r²SCAN predicts that TiAsSe [#71] (remark: metallic, and in good metals electrons carry most of the heat) has a bulk over shear modulus of 1.40, a longitudinal sound speed of 5.70 km/s, a transverse sound speed of 3.44 km/s, a mean sound speed of 3.81 km/s, a Debye temperature of 432 K and a minimum lattice thermal conductivity of 1.0 W/(m K).
r2SCAN with spin–orbit coupling gives InClF₂ [#136] a valence spin splitting of 0.00 meV, a valence spin splitting coefficient α of 0.00 eV Å, a conduction spin splitting of 0.00 meV and a conduction spin splitting coefficient α of 0.00 eV Å.
r²SCAN gives TiNi₆Cu [#123] a mean Bader basin volume (Ti) of 8.7 Å³, a mean Bader basin volume (Ni) of 11.5 Å³ and a mean Bader basin volume (Cu) of 10.6 Å³.
r²SCAN predicts that NiCo₅Te₈ [#216] has a states at Fermi level with spin-orbit coupling of 0.40 per eV per atom.
r²SCAN gives La₂TiPt₄Ga₃ [#115] a nearest neighbours (Pt–Ga) of 2.51 Å, a nearest neighbours (Ti–Pt) of 2.60 Å and a nearest neighbours (La–Pt) of 3.29 Å.
HSE predicts that Sr₃CaCu₂O₆ [#8] has a sizes of the largest moments within atomic spheres (Cu) of 0.64 μB.
r²SCAN predicts that LaYAu₃ [#63] has a formation energy of -0.92 eV/atom.
r²SCAN gives CaPd₂Zn₂ [#139] a plasma frequency of 5.28 eV, a rms Fermi velocity of 7.96 ×10⁵ m/s, a resistivity times mean free path of 15.0 ×10⁻¹⁶ Ω m², a lowest plasma frequency of 4.39 eV, a highest plasma frequency of 5.68 eV and a resistivity times mean free path along best axis of 13.4 ×10⁻¹⁶ Ω m².
r²SCAN gives NbNiRuGa [#119] an interband ε2 (0.5 eV) of 48, an interband ε2 (0.75 eV) of 44, an interband ε2 (1 eV) of 28, an interband ε2 (1.25 eV) of 32, an interband ε2 (1.5 eV) of 37 and an interband ε2 (2 eV) of 33.
r²SCAN gives NbCuGa2 [P4/mmm] a permittivity at 633 nm (ε1) of 9.3 and a permittivity at 633 nm (ε2) of 15.
r2SCAN shifted to the HSE06 gap predicts that Ca₄ReN₅ [#79] has a calculated onset above band gap of 0.09 eV, an onset of direct absorption at 10 per μm of 2.71 eV, a direct absorption at 589 nm of 0.00 per μm and an efficiency of an ideal solar cell 0.5 μm thick by direct absorption of 10.6 %.
r²SCAN predicts that MnFeNi₆ [#123] has a resistivity times mean free path along worst axis of 10.3 ×10⁻¹⁶ Ω m² and a spin polarisation of current of 67 %.
r2SCAN+U shifted to the HSE06 gap gives SrLaVO₄ [#9] a calculated onset above band gap of 0.09 eV, an onset of direct absorption at 10 per μm of 2.76 eV, a direct absorption at 589 nm of 0.00 per μm and an efficiency of an ideal solar cell 0.5 μm thick by direct absorption of 7.0 %.
r²SCAN gives CeAm₂N₃ [#71] an electrons per atom (filled shells, Am 5f) of 6.3, a band centre from the Fermi level (filled shells, Am 5f) of -0.73 eV, an electrons per atom (filled shells, N 2p) of 3.9 and a band centre from the Fermi level (filled shells, N 2p) of -2.75 eV.
r2SCAN+rVV10 gives Ba₂MgSb₂ [#72] an electron mass (along c) of 0.26 m_e, an electron mass (along b) of 0.47 m_e and an electron mass (along a) of 1.2 m_e.
r²SCAN gives Hf2Pt3 [I4/mmm] (remark: metallic, and in good metals electrons carry most of the heat) a bulk over shear modulus of 2.91, a longitudinal sound speed of 4.07 km/s, a transverse sound speed of 1.97 km/s, a mean sound speed of 2.22 km/s, a Debye temperature of 254 K and a minimum lattice thermal conductivity of 0.66 W/(m K).
r²SCAN predicts that Sc4TeSe3 [Pmmm] has a wavelength (dip in reflectance) of 480 nm and a reflectance (dip in reflectance) of 9 %.
r²SCAN gives Y₆Mg₂₃Rh [#225] a states at the Fermi level per eV per atom of its element (Y 4d) of 1.64 and a states at the Fermi level per eV per atom of its element (Rh 4d) of 0.25.
r2SCAN+rVV10 shifted to the HSE06 gap gives Na₂PbReCl₈ [#10] a refractive index at 589 nm (at 39° from a) of 1.92, a refractive index at 589 nm (at 40° from c) of 2.04 and a refractive index at 589 nm (along b) of 2.27.
r2SCAN+rVV10 gives RbNaZrCl₆ [#163] a calculated band gap of 4.26 eV.
r²SCAN predicts that RuZn₂Al [#71] has a colour CIELAB (L*) of 74, a colour CIELAB (a*) of 0.00, a colour CIELAB (b*) of 6 and a colour CIELAB (C*) of 6.
r²SCAN gives MnAu₂Zn₆ [#12] an electrons per atom (filled shells, Mn 3d) of 5.7, a band centre from the Fermi level (filled shells, Mn 3d) of -3.36 eV, an electrons per atom (filled shells, Au 5d) of 9.7, a band centre from the Fermi level (filled shells, Au 5d) of -5.43 eV, an electrons per atom (filled shells, Zn 3d) of 10 and a band centre from the Fermi level (filled shells, Zn 3d) of -7.91 eV.
r²SCAN gives Ta₄Co₃ [#191] an interband ε2 (0.5 eV) of 115, an interband ε2 (0.75 eV) of 69, an interband ε2 (1 eV) of 53, an interband ε2 (1.25 eV) of 45, an interband ε2 (1.5 eV) of 35 and an interband ε2 (2 eV) of 28.
r2SCAN+rVV10 shifted to the HSE06 gap gives CsBaTmCl6 [P-31c] (remark: 4f levels left out) an onset of direct absorption at 1 per μm of 6.99 eV, a calculated onset above band gap of 0.17 eV, an onset of direct absorption at 10 per μm of 7.15 eV, a direct absorption at 589 nm of 0.00 per μm and an efficiency of an ideal solar cell 0.5 μm thick by direct absorption of 0.0 %.
r2SCAN+rVV10 shifted to the HSE06 gap gives C16H19IO3S [P-1] a refractive index at long wavelengths of 1.78, an electronic permittivity of 3.16, a refractive index at 589 nm of 1.82, a birefringence at long wavelengths of 0.298, a birefringence at 589 nm of 0.342 and a Abbe number of 25.
HSE gives BaAgAs [#194] a calculated least direct gap of 0.69 eV and a calculated band gap with spin-orbit coupling of 0.64 eV.
r²SCAN gives Sc2Pt2In3Ge [Cm] an absorption of a small sphere in water (400 to 700 nm) of 13 μm²/μm³ and an absorption of a small sphere in water (700 to 1350 nm) of 4.3 μm²/μm³.
r2SCAN+rVV10 predicts that recoil-free γ-ray resonance absorption by antimony-121 in CaLa₅Sb₆ [#12] has a mean isomer shift against InSb of 0.87 mm/s.
r²SCAN gives Mg₂IrAl₃ [#194] a colour CIELAB (L*) of 77, a colour CIELAB (a*) of -2, a colour CIELAB (b*) of -5 and a colour CIELAB (C*) of 5.
r²SCAN predicts that HfNbMo₄ [#65] has a mean interband ε2 from 800 to 2500 nm of 41.
r²SCAN gives La₂IrAu₃Ge₄ [#99] a mean interband ε2 from 800 to 2500 nm of 30.
r²SCAN gives Li5TlO4 [P42/nmc] a mean Bader charge (Li) of 0.88 e, a mean Bader charge (Tl) of 1.38 e and a mean Bader charge (O) of -1.45 e.